Computed values

According to PET-OMat-S (machine-learned potential), Ag₂CuSn₄ in C2/m has a bulk modulus B_0 of 57 GPa.